Calculated properties

Formula; Symmetry; Theory; Remark; Result
CuAlF5; P2/m; the learned potential PET-MAD, at its own relaxed structure and not DFT's; -; formation energy with respect to competing phases, with relaxations and energies from the same ML interatomic potential 30 meV atom⁻¹
DyMg5; P21/m; PBE; 4f moments left out; net spin moment 0.00 μB/atom
LiHg; P63/mmc; r2SCAN; -; net spin moment 0.00 μB/atom
RbBa2Br5; P21/c; HSEsol; -; formation energy from the elements -2.33 eV/atom